Simulation summary

Q: What does mBEEF give for cubic IrTi2 (Fd-3m, #227)?
A: The calculated band gap is 0.00 eV.

Task: estimate the hybrid DFT (HSE06) result for rhombohedral Cl5CuNa4 (R3m, #160).
Answer: calculated band gap 3.12 eV

Q: What does GW (G0W0 from r²SCAN) give for CsRbO2 (C2/c) (on the lattice of CsKO2)?
A: The calculated band gap is 3.91 eV.

Q: What does DFT (r2SCAN) give for hydrogen bromide phase III (biaxial ε_∥ = -1.2%, (001) plane)?
A: The calculated band gap is 5.10 eV.